compound	symmetry	system	functional	result
Au2MoS4	P63/mmc, #194	-	r²SCAN+rVV10	formation energy from the elements -0.2 eV/atom
LiCaFeN2	P3m1, #156	-	HSE06	calculated smallest valence-to-conduction band separation at the same k-point 2.13 eV
SmHoMn2Fe2Ge2C2	Cm, #8	-	r2SCAN	V/N 15 Å³/atom
MnAlB3O7	Cmme, #67	-	r²SCAN+U	calculated band gap 4.5 eV
Ca2NiAg	Imma, #74	-	r2SCAN	calculated density 4.21 g/cc; signed distance to the hull of all other phases (positive above) 41 meV per atom; cohesive energy per atom 3.09 eV/atom; electronic DOS g(EF) 0.51 per eV per atom
Ba6Si	Pbcm, #57	-	r2SCAN	V/N 56 Å³/atom
SrCaAgF5	P212121, #19	-	r2SCAN	formation energy from the elements -3.4 eV/atom
GdMo16O44	P1, #1	-	r²SCAN+U	calculated smallest valence-to-conduction band separation at the same k-point 0.75 eV
Ca2Pd2O5	Pm, #6	-	r2SCAN	V/N 12 Å³/atom
Ba2Sc2Te5	Immm, #71	-	PET-MAD, harmonic, on a structure that the potential relaxed and DFT didn't	MLIP-predicted lowest ω_opt(Γ) (< 0 if imaginary) 45 cm⁻¹; highest zone-centre mode wavenumber from an ML force field neglecting LO/TO splitting 243 cm⁻¹; lowest phonon frequency at cell-doubling wavevectors from a machine-learning potential (negative if imaginary) 26 cm⁻¹; wavenumber of the largest imaginary mode from a machine-learned force field (written as negative, 0 if absent) 0 cm⁻¹; highest phonon frequency from a machine-learned interatomic potential 243 cm⁻¹; MLIP-predicted mean phonon wavenumber 106 cm⁻¹
KZr3F13	R-3m, #166	-	r²SCAN+rVV10	net magnetization 0.0 μ_B/atom
Nb6BiSb	F4132, #210	(331) face	r2SCAN	surface formation energy 2.1 J/m^2